When AsBi$_2$Ti$_6$ in No. 157 is calculated with r²SCAN, the electronic density of states near the Fermi level (within about 0.4 eV) is 0.880 states/eV per atom.

When In$_3$PdTiZr$_{11}$ in No. 99 is calculated with mBEEF, the electronic density of states near the Fermi level (within about 0.4 eV) is 1.030 states/eV per atom.

When AlCaSi in No. 109 is calculated with r²SCAN, the electronic density of states near the Fermi level (within about 0.4 eV) is 0.335 states/eV per atom.

We ran r²SCAN+D3(BJ)-ATM+SOC on a neutral Sb-on-Au antisite in AuInSb in F-43m (48-atom cell) and found that its electronic density of states near the Fermi level (within about 0.4 eV) is 0.454 states/eV per atom.

We ran r²SCAN on In substituting for Zn in SrPtZn in P-6m2 (1 in 8) and found that its electronic density of states near the Fermi level (within about 0.4 eV) is 0.399 states/eV per atom.

We ran TM on the point defect $\mathrm{Sb_{Ge}}$ (site 4 of 4) in Ge$_7$Sn$_5$ in No. 115 (site fraction 1/14) and found that its electronic density of states near the Fermi level (within about 0.4 eV) is 0.236 states/eV per atom.

When ordered W$_{0.125}$Mo$_{0.875}$ in No. 166 is calculated with GGA-PBEsol, the electronic density of states near the Fermi level (within about 0.4 eV) is 0.658 states/eV per atom.

When Mg4La2RhAg in Amm2 is calculated with HSE, the electronic density of states near the Fermi level (within about 0.4 eV) is 0.491 states/eV per atom.

We ran r²SCAN on O$_9$Sr$_3$TaTi$_2$ in No. 164 and found that its electronic density of states near the Fermi level (within about 0.4 eV) is 0.205 states/eV per atom.

When Pd substituting for Ni in Hf3Fe2Ni in P4/mmm (1 in 4) is calculated with HISS, the electronic density of states near the Fermi level (within about 0.4 eV) is 0.373 states/eV per atom.

We ran rSCAN on the point defect $\mathrm{W_{Si}}$ in BaSi$_2$ in No. 191 (site fraction 1/24) and found that its electronic density of states near the Fermi level (within about 0.4 eV) is 0.460 states/eV per atom.

When Al substituting for Zn (site 3 of 3) in SrZn3 in C2/m (1 in 27) is calculated with GGA-PBEsol, the electronic density of states near the Fermi level (within about 0.4 eV) is 0.477 states/eV per atom.

We ran r²SCAN on C$_2$Ga$_2$Mo$_3$Ti in No. 156 and found that its electronic density of states near the Fermi level (within about 0.4 eV) is 0.464 states/eV per atom.

We ran GGA-PBEsol on the neutral point defect $\mathrm{V_{Ta}}$ (next to 13 Ta and 1 Ti) in Ta$_5$Ti$_2$ in No. 139 (35-site supercell) and found that its electronic density of states near the Fermi level (within about 0.4 eV) is 1.429 states/eV per atom.

When the neutral point defect $\mathrm{Pt_{Rh}}$ in Ca$_3$Ge$_4$Pt$_2$Rh$_2$ in No. 71 (33-site supercell) is calculated with r²SCAN+D3(BJ)-ATM, the electronic density of states near the Fermi level (within about 0.4 eV) is 0.379 states/eV per atom.

When the point defect $\mathrm{F_{N}}$ (next to 2 Hf and 4 Ti) in ordered Hf$_{0.5}$Ti$_{3.5}$CN in No. 25 (site fraction 1/6) is calculated with HSE, the electronic density of states near the Fermi level (within about 0.4 eV) is 0.390 states/eV per atom.

When Zn substituting for Au (next to 9 Au and 3 Cu) in Au5Cu in P-62m (1 in 30) is calculated with LDA (remark: doubtful: the average over energy may be far from the value at the Fermi level itself, and can even change the other way), the electronic density of states near the Fermi level (within about 0.4 eV) is 0.270 states/eV per atom.

We ran HSEsol on C$_2$Ti$_3$V in No. 194 (remark: doubtful: the cells may differ in a second way, such as a distortion that only some of them made, so their differences needn't come from the stated change) and found that its electronic density of states near the Fermi level (within about 0.4 eV) is 0.506 states/eV per atom.

We ran r²SCAN on the point defect $\mathrm{Pt_{Pd}}$ in Pd in No. 225 (site fraction 1/27) and found that its electronic density of states near the Fermi level (within about 0.4 eV) is 1.735 states/eV per atom.

When ordered W$_{0.5}$Mo$_{0.5}$Ge$_{0.5}$Si$_{1.5}$ in No. 123 is calculated with r²SCAN+rVV10, the electronic density of states near the Fermi level (within about 0.4 eV) is 0.120 states/eV per atom.

When Hf$_3$La$_2$Y$_2$ in No. 38 is calculated with HSE, the electronic density of states near the Fermi level (within about 0.4 eV) is 1.148 states/eV per atom and the energy relative to the composition-weighted average of Y$_4$Hf$_3$ and La$_4$Hf$_3$ in their I4/mmm forms is 25.07 meV per atom.

We ran LDA on Cd substituting for In in InSn3 in I4/mmm (1 in 9) and found that its electronic density of states near the Fermi level (within about 0.4 eV) is 0.498 states/eV per atom.

When Al$_5$Ni$_3$Pt$_2$ in No. 123 is calculated with GGA-PBEsol, the electronic density of states near the Fermi level (within about 0.4 eV) is 0.403 states/eV per atom.

When Al$_{25}$Sc$_2$Ti$_9$ in No. 5 (distant dopant pair) is calculated with r²SCAN, the electronic density of states near the Fermi level (within about 0.4 eV) is 0.529 states/eV per atom and the pair interaction energy (negative = attractive) is 0.620 eV.